First-principles data

As2Se3 (P21/c) by HSE06+D3 => calculated band gap 1.69 eV [lab value: optical gap = 2.1 eV (crystalline, absorption energy)]
ScRu4Ga3 (Pmmm), (101) surface by r2SCAN => surface energy 2.05 J/m²